We ran r2SCAN+rVV10 on Sr<sub>2</sub>CaP<sub>2</sub> (Cmc2<sub>1</sub>, #36) and found that its number of 3p electrons per phosphorus atom in filled states is 5.0 and its phosphorus 3p band centre (filled states only, valence band top at zero) is -0.96 eV.

We ran r²SCAN on Cu<sub>2</sub>ZrGa (Fm-3m, #225) and found that its number of 3d electrons per copper atom in filled states is 9.7, its Cu 3d-band center vs. E<sub>F</sub> (occupied states) is -3.94 eV, its number of 4d electrons per zirconium atom in filled states is 3.4, its Zr 4d-band center vs. E<sub>F</sub> (occupied states) is -3.03 eV, its number of 4s electrons per gallium atom in filled states is 1.2 and its Ga 4s-band center vs. E<sub>F</sub> (occupied states) is -7.67 eV.

When Au<sub>3</sub>Sb<sub>2</sub> (R-3m, #166) is calculated with r²SCAN, the number of 5d electrons per gold atom in filled states is 9.6, the Au 5d-band center vs. E<sub>F</sub> (occupied states) is -4.70 eV, the number of 5s electrons per antimony atom in filled states is 1.9, the Sb 5s-band center vs. E<sub>F</sub> (occupied states) is -9.31 eV, the number of 5p electrons per antimony atom in filled states is 3.4 and the Sb 5p-band center vs. E<sub>F</sub> (occupied states) is -3.57 eV.

We ran r²SCAN on La2Rh2GeSi (P4mm) and found that its number of 4s electrons per germanium atom in filled states is 1.3, its Ge 4s-band center vs. E<sub>F</sub> (occupied states) is -9.26 eV, its number of 4p electrons per germanium atom in filled states is 2.7, its Ge 4p-band center vs. E<sub>F</sub> (occupied states) is -3.25 eV, its number of 3p electrons per silicon atom in filled states is 2.7 and its Si 3p-band center vs. E<sub>F</sub> (occupied states) is -3.39 eV.

When MgNb<sub>2</sub>C (P6<sub>3</sub>/mmc, #194) is calculated with r²SCAN, the number of 4d electrons per niobium atom in filled states is 4.2, the Nb 4d-band center vs. E<sub>F</sub> (occupied states) is -2.55 eV, the number of 2p electrons per carbon atom in filled states is 3.2 and the C 2p-band center vs. E<sub>F</sub> (occupied states) is -4.51 eV.

We ran r²SCAN on Sr<sub>11</sub>Re<sub>4</sub>O<sub>24</sub> (I4<sub>1</sub>/a, #88) and found that its number of 5d electrons per rhenium atom in filled states is 3.9, its rhenium 5d band centre (filled states only, valence band top at zero) is -6.75 eV, its number of 2p electrons per oxygen atom in filled states is 5.0 and its oxygen 2p band centre (filled states only, valence band top at zero) is -4.20 eV.

We ran r²SCAN on HfRuGa<sub>5</sub> (P4/mmm, #123) and found that its number of 4p electrons per gallium atom in filled states is 2.0 and its Ga 4p-band center vs. E<sub>F</sub> (occupied states) is -4.14 eV.

We ran r²SCAN on Ba<sub>2</sub>Cu<sub>2</sub>GaF<sub>12</sub> (P-1, #2) and found that its number of 5p electrons per barium atom in filled states is 6.0, its barium 5p band centre (filled states only, valence band top at zero) is -10.38 eV, its number of 3d electrons per copper atom in filled states is 8.9, its copper 3d band centre (filled states only, valence band top at zero) is -3.39 eV, its number of 4s electrons per gallium atom in filled states is 0.4 and its gallium 4s band centre (filled states only, valence band top at zero) is -7.17 eV.

When Ca4CdO5 (I4/m) is calculated with r²SCAN, the number of 4d electrons per cadmium atom in filled states is 10, the cadmium 4d band centre (filled states only, valence band top at zero) is -6.60 eV, the number of 2p electrons per oxygen atom in filled states is 5.4 and the oxygen 2p band centre (filled states only, valence band top at zero) is -1.36 eV.

When MgCo<sub>4</sub>Zn<sub>8</sub> (I4/mmm, #139) is calculated with r²SCAN, the number of 3d electrons per cobalt atom in filled states is 8.0, the Co 3d-band center vs. E<sub>F</sub> (occupied states) is -2.24 eV, the number of 3d electrons per zinc atom in filled states is 10 and the Zn 3d-band center vs. E<sub>F</sub> (occupied states) is -7.54 eV.

We ran r²SCAN on Ca<sub>2</sub>Mg<sub>2</sub>As<sub>2</sub>O (I4/mmm, #139) and found that its number of 4s electrons per arsenic atom in filled states is 1.8, its arsenic 4s band centre (filled states only, valence band top at zero) is -9.75 eV, its number of 4p electrons per arsenic atom in filled states is 5.0, its arsenic 4p band centre (filled states only, valence band top at zero) is -1.49 eV, its number of 2p electrons per oxygen atom in filled states is 5.5 and its oxygen 2p band centre (filled states only, valence band top at zero) is -4.40 eV.

When C<sub>14</sub>H<sub>15</sub>NO<sub>2</sub> (P2<sub>1</sub>, #4) is calculated with r2SCAN+rVV10, the number of 2p electrons per carbon atom in filled states is 2.8, the carbon 2p band centre (filled states only, valence band top at zero) is -5.33 eV, the number of 1s electrons per hydrogen atom in filled states is 0.7, the hydrogen 1s band centre (filled states only, valence band top at zero) is -5.94 eV, the number of 2p electrons per oxygen atom in filled states is 4.5 and the oxygen 2p band centre (filled states only, valence band top at zero) is -4.36 eV.

When Ca3PdSn3Bi2 (P-62m) is calculated with r2SCAN+rVV10, the number of 6s electrons per bismuth atom in filled states is 1.8, the Bi 6s-band center vs. E<sub>F</sub> (occupied states) is -11.19 eV, the number of 6p electrons per bismuth atom in filled states is 4.1 and the Bi 6p-band center vs. E<sub>F</sub> (occupied states) is -2.68 eV.

When Sc<sub>4</sub>PdAgGa<sub>2</sub> (R-3m, #166) is calculated with r²SCAN, the number of 3d electrons per scandium atom in filled states is 1.8, the Sc 3d-band center vs. E<sub>F</sub> (occupied states) is -1.95 eV, the number of 4d electrons per palladium atom in filled states is 9.3, the Pd 4d-band center vs. E<sub>F</sub> (occupied states) is -3.50 eV, the number of 4d electrons per silver atom in filled states is 9.7 and the Ag 4d-band center vs. E<sub>F</sub> (occupied states) is -5.35 eV.

When LaRhGa5 (P4/mmm) is calculated with r²SCAN, the number of 4s electrons per gallium atom in filled states is 1.1, the Ga 4s-band center vs. E<sub>F</sub> (occupied states) is -6.23 eV, the number of 4p electrons per gallium atom in filled states is 1.9 and the Ga 4p-band center vs. E<sub>F</sub> (occupied states) is -3.31 eV.

We ran r²SCAN on AgCrGeS<sub>3</sub> (Cmcm, #63) and found that its number of 4p electrons per germanium atom in filled states is 2.1, its number of 3p electrons per sulfur atom in filled states is 4.6 and its sulfur 3p band centre (filled states only, valence band top at zero) is -3.27 eV.

We ran r²SCAN on NaCoS<sub>2</sub> (P-3m1, #164) and found that its number of 3d electrons per cobalt atom in filled states is 7.6, its cobalt 3d band centre (filled states only, valence band top at zero) is -1.45 eV, its number of 3p electrons per sulfur atom in filled states is 4.8 and its sulfur 3p band centre (filled states only, valence band top at zero) is -3.17 eV.

When La<sub>2</sub>Ru<sub>4</sub>IrB<sub>4</sub> (Fmmm, #69) is calculated with r²SCAN, the number of 5d electrons per iridium atom in filled states is 7.8, the Ir 5d-band center vs. E<sub>F</sub> (occupied states) is -3.00 eV, the number of 2p electrons per boron atom in filled states is 2.3 and the B 2p-band center vs. E<sub>F</sub> (occupied states) is -3.60 eV.

We ran r²SCAN on Na2CeTiS4 (P2/m) and found that its number of 5d electrons per cerium atom in filled states is 1.9, its number of 4f electrons per cerium atom in filled states is 1.2, its Ce 4f-band center vs. E<sub>F</sub> (occupied states) is -0.51 eV, its number of 3d electrons per titanium atom in filled states is 2.5, its Ti 3d-band center vs. E<sub>F</sub> (occupied states) is -2.62 eV and its number of 3p electrons per sulfur atom in filled states is 4.9.

We ran r2SCAN+U+rVV10 on KCoBr<sub>4</sub> (Fddd, #70) and found that its number of 3p electrons per potassium atom in filled states is 6.0, its potassium 3p band centre (filled states only, valence band top at zero) is -11.89 eV, its number of 3d electrons per cobalt atom in filled states is 7.1, its cobalt 3d band centre (filled states only, valence band top at zero) is -4.20 eV, its number of 4p electrons per bromine atom in filled states is 5.5 and its bromine 4p band centre (filled states only, valence band top at zero) is -1.24 eV.

When CsKMg<sub>2</sub>Bi<sub>2</sub> (P4mm, #99) is calculated with r2SCAN+rVV10, the number of 5p electrons per cesium atom in filled states is 6.0, the cesium 5p band centre (filled states only, valence band top at zero) is -9.40 eV, the number of 3p electrons per potassium atom in filled states is 6.0, the potassium 3p band centre (filled states only, valence band top at zero) is -15.13 eV, the number of 6s electrons per bismuth atom in filled states is 1.8 and the bismuth 6s band centre (filled states only, valence band top at zero) is -10.15 eV.

We ran r2SCAN+rVV10 on C<sub>12</sub>H<sub>9</sub>F<sub>3</sub>N<sub>2</sub>Si (P-1, #2) and found that its number of 2p electrons per nitrogen atom in filled states is 3.1, its nitrogen 2p band centre (filled states only, valence band top at zero) is -4.74 eV, its number of 1s electrons per hydrogen atom in filled states is 0.7, its hydrogen 1s band centre (filled states only, valence band top at zero) is -5.49 eV, its number of 3p electrons per silicon atom in filled states is 0.9 and its silicon 3p band centre (filled states only, valence band top at zero) is -5.75 eV.

We ran r²SCAN on Mg<sub>3</sub>Ga (P6<sub>3</sub>/mmc, #194) and found that its number of 4s electrons per gallium atom in filled states is 1.7, its Ga 4s-band center vs. E<sub>F</sub> (occupied states) is -6.23 eV, its number of 4p electrons per gallium atom in filled states is 3.6 and its Ga 4p-band center vs. E<sub>F</sub> (occupied states) is -2.62 eV.

When Rh<sub>3</sub>Pt<sub>8</sub>Cu<sub>2</sub> (P-1, #2) is calculated with r²SCAN, the number of 4d electrons per rhodium atom in filled states is 8.2, the Rh 4d-band center vs. E<sub>F</sub> (occupied states) is -2.63 eV, the number of 5d electrons per platinum atom in filled states is 8.9, the Pt 5d-band center vs. E<sub>F</sub> (occupied states) is -3.59 eV, the number of 3d electrons per copper atom in filled states is 9.7 and the Cu 3d-band center vs. E<sub>F</sub> (occupied states) is -2.32 eV.

We ran r²SCAN on V<sub>4</sub>Al<sub>5</sub> (I4/mmm, #139) and found that its number of 3d electrons per vanadium atom in filled states is 4.0, its V 3d-band center vs. E<sub>F</sub> (occupied states) is -1.91 eV, its number of 3p electrons per aluminum atom in filled states is 2.3 and its Al 3p-band center vs. E<sub>F</sub> (occupied states) is -4.14 eV.

We ran r²SCAN on Ca<sub>2</sub>PdAl<sub>6</sub> (P-3m1, #164) and found that its number of 4d electrons per palladium atom in filled states is 9.4, its Pd 4d-band center vs. E<sub>F</sub> (occupied states) is -3.77 eV, its number of 3p electrons per aluminum atom in filled states is 2.4 and its Al 3p-band center vs. E<sub>F</sub> (occupied states) is -3.10 eV.

We ran r²SCAN on CuAgSn (F-43m, #216) and found that its number of 3d electrons per copper atom in filled states is 9.7, its Cu 3d-band center vs. E<sub>F</sub> (occupied states) is -3.24 eV, its number of 4d electrons per silver atom in filled states is 9.8, its Ag 4d-band center vs. E<sub>F</sub> (occupied states) is -4.95 eV, its number of 5s electrons per tin atom in filled states is 1.6 and its Sn 5s-band center vs. E<sub>F</sub> (occupied states) is -7.30 eV.

We ran r²SCAN on G-phase Hf<sub>6</sub>Co<sub>16</sub>Si<sub>7</sub> and found that its number of 5d electrons per hafnium atom in filled states is 3.1, its Hf 5d-band center vs. E<sub>F</sub> (occupied states) is -2.55 eV, its number of 3d electrons per cobalt atom in filled states is 7.9, its Co 3d-band center vs. E<sub>F</sub> (occupied states) is -2.14 eV, its number of 3p electrons per silicon atom in filled states is 3.1 and its Si 3p-band center vs. E<sub>F</sub> (occupied states) is -4.35 eV.

When Hg<sub>4</sub>MnTe<sub>5</sub> (I-4, #82) is calculated with r2SCAN+rVV10, the number of 5d electrons per mercury atom in filled states is 10, the mercury 5d band centre (filled states only, valence band top at zero) is -6.92 eV, the number of 3d electrons per manganese atom in filled states is 5.4, the manganese 3d band centre (filled states only, valence band top at zero) is -3.16 eV, the number of 5s electrons per tellurium atom in filled states is 1.9 and the tellurium 5s band centre (filled states only, valence band top at zero) is -11.21 eV.

When Ba<sub>3</sub>Ho<sub>2</sub>WO<sub>9</sub> (P-3m1, #164) is calculated with r²SCAN, the number of 5p electrons per barium atom in filled states is 5.9, the barium 5p band centre (filled states only, valence band top at zero) is -11.10 eV, the number of 5d electrons per holmium atom in filled states is 1.4, the holmium 5d band centre (filled states only, valence band top at zero) is -2.25 eV, the number of 5d electrons per tungsten atom in filled states is 3.1 and the tungsten 5d band centre (filled states only, valence band top at zero) is -4.39 eV.

When Na<sub>4</sub>Yb<sub>2</sub>GeP<sub>4</sub> (Cc, #9) is calculated with r²SCAN, the number of 5d electrons per ytterbium atom in filled states is 1.7, the number of 4f electrons per ytterbium atom in filled states is 13.8, the Yb 4f-band center vs. E<sub>F</sub> (occupied states) is -0.21 eV, the number of 4s electrons per germanium atom in filled states is 1.2, the Ge 4s-band center vs. E<sub>F</sub> (occupied states) is -10.65 eV and the number of 4p electrons per germanium atom in filled states is 2.4.

When Sc<sub>4</sub>MgRu (P4/mmm, #123) is calculated with r²SCAN, the number of 3d electrons per scandium atom in filled states is 1.9, the Sc 3d-band center vs. E<sub>F</sub> (occupied states) is -1.12 eV, the number of 4d electrons per ruthenium atom in filled states is 7.6 and the Ru 4d-band center vs. E<sub>F</sub> (occupied states) is -2.00 eV.